Calculated properties

We ran PBEsol on Mn2Fe5Pd3 [P2/m] (remark: doubtful) and found that its mean distance between the palladium site and the 12 closest atoms is 2.613 Å. When InAl6P7 [#160] ([11-20] axis strained uniaxially by -1%) is calculated with HSE06, the lattice parameter along the a axis is 3.909 Å, the c-axis length is 67.24 Å, the ρ is 2.781 g/cm³, the mean nearest-neighbour distance is 2.374 Å, the minimum first-shell coordination distance d_min of Al is 2.351 Å and the maximum distance from Al to its first-shell neighbors is 2.385 Å. When Ru4CuAl5 [#123] ([100] axis strained uniaxially by -1.5%) is calculated with PBEsol, the density of states within about 0.2 eV of the Fermi energy is 0.609 states/eV per atom, the elastic strain energy is 1.962 meV/atom and the uniaxial stress (tension positive) is -3.110 GPa. When NiAgCu2 [P2/m] is calculated with LDA, the density of states within about 0.2 eV of the Fermi energy is 0.493 states/eV per atom and the Fermi velocity averaged over the Fermi surface is 5.203 10⁵ m/s. We ran EAM (force field) on FePtPdCu [I-4m2] and found that its C44 is 88.09 GPa, its VRH Poisson's ratio is 0.375, its vL (polycrystal) is 4.288 km s⁻¹, its polycrystalline shear wave velocity is 1.918 km s⁻¹ and its θD from elastic constants is 274.2 K. We ran MACE-MPA-0 (machine-learned potential) on FeNi4PdSb [#123] and found that its K0 is 146 GPa. We ran DD-PBE0 on C4H8N10S8 [#2] and found that its theoretical Eg^dir is 2.379 eV. We ran PBEsol on CrCo3 [#221] and found that its formation energy from the elements is 0.01 eV per atom. When NaAu3GeTe4 [P-43m] is calculated with r2SCAN, the theoretical band gap Eg is 0.00 eV. We ran r2SCAN on ordered W0.75Mo0.25O3 [#25] ((010)-plane biaxial strain: +1%, cell clamped out of plane) and found that its mean nearest-neighbour distance is 1.824 Å, its minimum first-shell coordination distance d_min of Mo is 1.707 Å and its maximum distance from Mo to its first-shell neighbors is 1.904 Å. When Ta2WSnS8 [#8] (P = 2 GPa) is calculated with rev-vdW-DF2, the mean atomic volume is 19.1 A^3/atom. When H-type La2Si2O7 [P-1] (+1.5% uniaxial strain along [010]) is calculated with r2SCAN+SOC, the theoretical Eg^dir is 5.302 eV. When Sc4Ir3 [#166] is calculated with HSE06, the density of states within about 0.2 eV of the Fermi energy is 0.545 states/eV per atom. When Sr4AuAg3 [#25] is calculated with PBEsol (remark: doubtful: it relaxed to a cell whose proportions differ from the given one's by over 8%), the density of states within about 0.2 eV of the Fermi energy is 0.598 states/eV per atom. When UPdAu4 [#216] is calculated with SevenNet-l3i5 (machine-learned potential), the lowest optical phonon frequency at Γ (imaginary shown as negative) is -43.43 1/cm. When PbZnTe2 [P4/mmm] is calculated with MACE-MPA-0 (machine-learned potential) (remark: without LO-TO splitting), the maximum zone-center phonon frequency (no LO-TO splitting) is 107 1/cm.